Computed values

tetragonal Ba2HfSnO6 in I4/mmm / HSE / magnetization M: 0.0 Bohr magnetons per atom
monoclinic CuTe2I in P21/c / HSE06+D3 / magnetization M: 0.0 Bohr magnetons per atom
rhombohedral Ho3Mg2Sb4 in R-3m / r²SCAN (remark: 4f moments left out) / magnetization M: 0.0 Bohr magnetons per atom
tetragonal ThSbTe in P4/nmm / GGA-PBE / magnetization M: 0.0 Bohr magnetons per atom